{"formula": "Ta2Mo5Co", "sg": "Pmmm", "xc": "GGA-PBEsol", "aggregate compressional wave velocity VP [km s⁻¹]": 5.692, "polycrystalline shear wave velocity [km s⁻¹]": 2.949, "Debye temperature from elastic constants [K]": 396.1}
{"formula": "CaIn3", "sg": "Pm-3m", "case": "on the lattice of CaPb3", "xc": "GGA-PBEsol", "aggregate compressional wave velocity VP [km s⁻¹]": 2.616, "polycrystalline shear wave velocity [km s⁻¹]": 1.518, "Debye temperature from elastic constants [K]": 163.6}